Calculated properties

Q: What does LC-ωPBE-D3(BJ)/SMD//B3LYP-D4 give for the aqueous cleavage of the Si-O bond of Si(CH3)2-O in the ring Si(CH3)2O(SiH2O)2 (a cluster model of a low-k organosilicate) by water (in neat water with 3 additional explicit waters, direct route without adduct formation) (remark: this method missed its lab check)?
A: The Gibbs energy barrier at 25 °C (largest rise from the reactants or any minimum reached first) is 133.0 kJ/mol and the log10 of the Eyring rate per bond in s⁻¹ (25 °C, in pure water) is -10.5.

Task: estimate the ωB97M-V/SMD//B3LYP-D4 result for the reaction in which aqueous F⁻ cleaves the Si-H bond of Si(OH)2F-H (3 additional explicit waters, etchant concentration 1 mol/L, associative mechanism, alternative to the lowest-energy path located) (remark: this method missed its lab check).
Answer: Gibbs energy barrier at 25 °C (largest rise from the reactants or any minimum reached first) 91.0 kJ/mol